Task: estimate the r²SCAN+U result for rhombohedral NiCrF6 (space group R-3).
Answer: m_e* 16.00 m0

Q: What does r2SCAN meta-GGA give for RaZn2Si2O7 (space group Cmcm)?
A: The m_e* is 0.40 m0.

Q: What does r²SCAN+rVV10 give for YbBr3 (space group C2/m)?
A: The m_e* is 10.00 m0.

Q: What does r²SCAN+rVV10 give for C16H10I2O2 (space group C2/c)?
A: The m_e* is 1.50 m0.

Task: estimate the r²SCAN+rVV10 result for monoclinic Rb2TaBr4Cl2 (space group C2/m).
Answer: m_e* 4.30 m0

Q: What does r²SCAN+rVV10 give for orthorhombic SrLaAgSe2S (space group Cmcm)?
A: The m_e* is 0.81 m0.

Task: estimate the r²SCAN+rVV10 result for monoclinic RbTlCdO2 (space group C2/m).
Answer: m_e* 0.50 m0

Q: What does r²SCAN+rVV10 give for K3TeS2 (space group P-62m)?
A: The m_e* is 0.18 m0.

Q: What does r2SCAN meta-GGA give for RbC2O2 (space group C2/m)?
A: The m_e* is 5.50 m0.

Task: estimate the r²SCAN+U result for monoclinic BaFePoO6 (space group C2).
Answer: m_e* 2.30 m0

Q: What does r²SCAN+U give for CaLaFeMoO6 (space group Pc)?
A: The m_e* is 4.70 m0.

Task: estimate the r²SCAN+rVV10 result for KSrVSe4 (space group P21/m).
Answer: m_e* 1.60 m0